Computed values

## atomic Cl adsorbate on the Si termination of TaSi₂(101̄2) after preadsorption of Ta to an areal density of 17.7 atoms/nm², 1.53 nm² cell
rev-vdW-DF2 results
remark: the surface itself rearranges; an adsorbed state may be short-lived; the layer has a lower arrangement that the search missed
shortest Cl-Ta distance (adsorbate Cl, surface Ta): 2.47 Å